{"formula": "InGaZnO4 in the amorphous state", "case": "nearest metal to an H on metal at an O vacancy holding one H (charge +1)", "xc": "HSE06 on r2SCAN geometries", "remark": "such values missed their lab check; a learned potential made the glass; some sites aren't minima in HSE06; some sites include a lasting rearrangement of the glass", "average magnitude of C_Q(⁶⁷Zn) over 17 such Zn sites [MHz]": 22.2, "lowest absolute value of C_Q(⁶⁷Zn) across 17 Zn-occupied sites [MHz]": 8.4, "unsigned ⁶⁷Zn QCC (C_Q), max. over 17 Zn sites [MHz]": 54.5, "1σ scatter of absolute ⁶⁷Zn C_Q values over 17 sites occupied by Zn [MHz]": 9.9, "size of the quadrupole coupling C_Q of ⁶⁷Zn (mean over the 12 sites where it's bonded to 3 O and 1 H) [MHz]": 21.4, "size of the quadrupole coupling C_Q of ⁶⁷Zn (mean over the 4 sites where it's bonded to 4 O and 1 H) [MHz]": 16.3}